compound	space group	functional	result
BiY₂Cs₃Se₆	C2/m	HSE06	computed energy gap 3.0 eV
MnCo₃Mg₂S₈	R3̄m	r2SCAN	magnitude of e²qQ/h at the Co site 20.3 MHz; highest Co NQR frequency 4.23 MHz; electric field gradient Vzz at Mn -1.83 ×10²¹ V/m²; manganese electric field gradient (EFG) asymmetry parameter 0.00; magnitude of e²qQ/h at the Mn site 14.6 MHz; highest Mn NQR frequency 4.38 MHz
Al₂NiTi₆	P6̄2m	r2SCAN	ρλ along the worst axis 44.6 ×10⁻¹⁶ Ω m²
BiAuSb	P2₁3	r2SCAN+rVV10	electric field gradient Vzz at Bi -5.11 ×10²¹ V/m²; bismuth electric field gradient (EFG) asymmetry parameter 0.00; magnitude of e²qQ/h at the Bi site 52.1 MHz; highest Bi NQR frequency 8.69 MHz; electric field gradient Vzz at Sb -3.98 ×10²¹ V/m²; antimony electric field gradient (EFG) asymmetry parameter 0.00